With PBEsol+D3(BJ), we obtain for SiTe2 (space group I4/mcm) an average volume per atom of 32 A^3/atom.

With B1WC, we obtain for CsKZn2Bi2 (space group P-3m1) an average volume per atom of 35 A^3/atom.

With r²SCAN, we obtain for Ag4Mg6Ba (space group P-6m2) a density of states within about 0.4 eV of the Fermi energy of 0.516 states/eV per atom.

Calculations on PtVHf2 (space group P4/mmm) with GGA-PBEsol yield an average volume per atom of 17 A^3/atom.

Calculations on P3Se4 (space group R-3m) with HSE yield a density of states within about 0.2 eV of the Fermi energy of 0.417 states/eV per atom.

Calculations on Al2Ag2SeS3 (space group C2) with HSEsol yield a theoretical band gap of 2.9 eV.

Calculations on InV2Hf (space group P4/mmm) with GGA-PBEsol (remark: not the ground state; doubtful) yield a stiffness matrix element C13 of 121.4 GPa, a stiffness matrix element C33 of 161.7 GPa, a stiffness matrix element C44 of 87.34 GPa and a Hill-averaged Poisson ratio of 0.348.

Calculations on Mn3STe2 (space group Imm2) (on the lattice of Zn3STe2) with GGA-PBEsol yield a net magnetization of 2.2 μB per atom.

Calculations on wurtzstannite SnZnCu2S4 with PBEsol+D3(BJ) (remark: doubtful: the gap is so narrow that the bands may be crossed or inverted) yield a theoretical min. direct gap of 0.129 eV.

With LDA (VWN), we obtain for Sr4P2ClI (space group R-3m) a directionally averaged hole effective mass (harmonic mean) of 0.672 m0.

With HSE, we obtain for Ag2Rh4HfSi (space group P4/mmm) (lattice parameters set to HfRh4Zn2Si values) a density of states within about 0.2 eV of the Fermi energy of 0.349 states/eV per atom, a shear modulus (VRH average) of 69.10 GPa, a Young's modulus (Voigt–Reuss–Hill average) of 191.7 GPa, a stiffness matrix element C11 of 372.9 GPa, a stiffness matrix element C12 of 202.6 GPa and a stiffness matrix element C13 of 269.6 GPa.

With HSE, we obtain for In3Cs3P2 (space group R-3m) (lattice parameters set to Cs3Ag3P2 values) a theoretical band gap of 0.0 eV.

With GGA-PBEsol, we obtain for La2MoO2 (space group I4/mmm) (remark: doubtful: a missing or small moment may come from starting with too little spin, or none) a density of states within about 0.2 eV of the Fermi energy of 1.486 states/eV per atom.

Calculations on PbAlMn (space group P4/nmm) (lattice parameters set to MnAlGe values) with PBEsol+DMFT yield a max. long-lived d moment (PM state) of 1.504 μB, a largest instantaneous d-shell moment m_inst of 2.297 μB and an effective mass enhancement of 3.358.

With r²SCAN, we obtain for YB6 (space group Pm-3m) (uniaxial strain ∥ [111]: +3%, transverse dimensions constant) a nearest-neighbor distance averaged over all atoms of 1.841 angstrom, a shortest center-to-vertex distance in the B coordination polyhedron of 1.647 angstrom and a maximum distance from B to its first-shell neighbors of 1.759 angstrom.

Calculations on Pt7Zr (space group Fm-3m) with GGA-PBEsol yield a formation energy from the elements of -0.5 eV per atom.